We ran PBEsol on intermetallic CdZrAg (space group P6₃/mmc) and found that its intrinsic resistivity at 300 K is 30 μΩ-cm.

We ran PBEsol on barium titanium niobium oxide (Ba₂TiNbO₆) (space group Fm-3m) (under 2 GPa) and found that its intrinsic resistivity at 300 K is 15 μΩ-cm.

We ran r2SCAN on CNO₂Y₄ (space group I4/mmm) and found that its intrinsic resistivity at 300 K is 22 μΩ-cm.

We ran r2SCAN on intermetallic Sc₂MoAl₃ (space group R-3m) and found that its intrinsic resistivity at 300 K is 40 μΩ-cm.

When intermetallic Zr₂InAl (space group Cmmm) is calculated with r2SCAN, the intrinsic resistivity at 300 K is 20 μΩ-cm.

We ran r2SCAN on LaTa2Ir2 (space group I4/mmm) and found that its intrinsic resistivity at 300 K is 17 μΩ-cm.

When MgRh2In (space group Fm-3m) is calculated with r2SCAN, the intrinsic resistivity at 300 K is 4 μΩ-cm.

When intermetallic PdZn₇ (space group Fm-3m) is calculated with r2SCAN, the intrinsic resistivity at 300 K is 6 μΩ-cm.

When intermetallic LaPd₂Al (space group Pmmn) (fixed SrPd₂Al cell) is calculated with r2SCAN, the intrinsic resistivity at 300 K is 38 μΩ-cm.

We ran PBEsol on Sc₂SeSi (space group R-3m) and found that its intrinsic resistivity at 300 K is 23 μΩ-cm.

We ran PBEsol on tantalum niobium molybdenum phosphide (TaNb₂MoP₄) (space group P3m1) (fixed TaW₂MoP₄ cell) and found that its intrinsic resistivity at 300 K is 22 μΩ-cm.

We ran PBEsol on magnesium copper gallium germanide (Mg₃CuGa₃Ge₂) (space group P-62m) and found that its intrinsic resistivity at 300 K is 16 μΩ-cm.

We ran PBEsol on intermetallic Zr₃HfAl₈ (space group P3m1) (remark: doubtful) and found that its intrinsic resistivity at 300 K is 42 μΩ-cm.

When V2Ti2CN (space group Pm) is calculated with PBEsol (remark: doubtful: it relaxed to a cell whose proportions differ from the given one's by over 8%), the intrinsic resistivity at 300 K is 55 μΩ-cm.

When molybdenum germanide (Mo₇Ge) (space group Pm-3) is calculated with r2SCAN, the intrinsic resistivity at 300 K is 49 μΩ-cm.

When scandium indium carbide (Sc₂InC) (space group R-3m) is calculated with r2SCAN, the intrinsic resistivity at 300 K is 20 μΩ-cm.